When CNVW (space group P3m1) is calculated with r2SCAN, the formation energy is -0.5 eV/atom.